Calculated properties

DFT-PBE run on triclinic SnGeSi₁₀ (space group P1, #1) finished: volume = 22 Å3/atom
PET-OMat-S (machine-learned potential) run on orthorhombic CoNi₂Si₆ (space group Immm, #71), neutral nickel vacancy defect, 36-atom simulation cell, with respect to the elemental phases finished: formation enthalpy = 2.5 eV
GFN1-xTB (tight binding) run on orthorhombic Ti₂SeS (space group Imm2, #44), tellurium at the selenium position, 25% Te doping finished: electronic DOS in a window of about ±0.4 eV centered on the Fermi energy = 3.281 states/eV per atom
RPBE run on GaAl2As3 (space group I-4m2), neutral Al-on-Ga antisite, 30-atom cell, from the pure elements (remark: doubtful: it includes the strain energy of another functional's geometry) finished: formation enthalpy = -0.3 eV